Computed values

With Hartree-Fock, we obtain for NbO$_6$SnTa (Cm) ((001) plane strained biaxially by +1%) (remark: doubtful: it relaxed to a cell whose proportions differ from the given one's by over 8%) an E(ε) − E(0) of 2.065 meV per atom and a ⟨σ$_∥$⟩ (tension positive) of 2.001 GPa. With PET-OMAD-S (machine-learned potential), we obtain for ScZrN2 (P4/mmm) (-1.5% uniaxial strain along [110]) an E(ε) − E(0) of 3.848 meV per atom and a uniaxial normal stress (compression negative) of -7.400 GPa. With PET-OMat-S+D3(BJ) (machine-learned potential), we obtain for In$_2$N$_4$SnZn (I$\bar{4}$) ([100], [001] shear strain component = +2.25%) an E(ε) − E(0) of 2.052 meV per atom and a shearing stress of 1.984 GPa. With r²SCAN, we obtain for InGa3NP2As (Pmm2) (+3% biaxial strain in the (001) plane) an E(ε) − E(0) of 14.30 meV per atom and a ⟨σ$_∥$⟩ (tension positive) of 3.786 GPa. With SCAN+rVV10, we obtain for orthorhombic black P (under uniaxial strain of -0.75% in the [100] direction) an E(ε) − E(0) of 0.692 meV per atom and a uniaxial normal stress (compression negative) of -1.462 GPa. Calculations on BeHg$_3$S$_2$Se$_2$ (Fmm2) ((001) plane strained biaxially by -2%) with TM yield an E(ε) − E(0) of 3.193 meV per atom and a ⟨σ$_∥$⟩ (tension positive) of -1.087 GPa. With MACE-MPA-0 (machine-learned potential), we obtain for Sc2ZnSnO6 (R3) (+1% uniaxial strain along [0001]) an E(ε) − E(0) of 0.624 meV per atom and a uniaxial normal stress (compression negative) of 1.664 GPa. With PET-OMat-S (machine-learned potential), we obtain for Co$_2$LaLuSi$_2$ (Imma) (under uniaxial strain of +1.2% in the [100] direction) (remark: doubtful: it relaxed to a cell whose proportions differ from the given one's by over 8%) an E(ε) − E(0) of 1.129 meV per atom and a uniaxial normal stress (compression negative) of 1.546 GPa. With LDA, we obtain for AlB$_2$GaSb$_4$ (Pmm2) ((001) plane strained biaxially by +3%) an E(ε) − E(0) of 15.63 meV per atom and a ⟨σ$_∥$⟩ (tension positive) of 3.600 GPa. With EAM (force field), we obtain for hcp Ru (under uniaxial strain of +3% in the [0001] direction) an E(ε) − E(0) of 14.33 meV per atom and a uniaxial normal stress (compression negative) of 12.33 GPa. With PBEsol, we obtain for AgCs$_2$Se$_4$Ta (Fddd) (under uniaxial strain of +2% in the [010] direction) an E(ε) − E(0) of 0.666 meV per atom and a uniaxial normal stress (compression negative) of 0.314 GPa. Calculations on Al$_5$C$_3$N (P6$_3$mc) ((0001) plane strained biaxially by -2%) with LDA yield an E(ε) − E(0) of 13.71 meV per atom and a ⟨σ$_∥$⟩ (tension positive) of -9.995 GPa.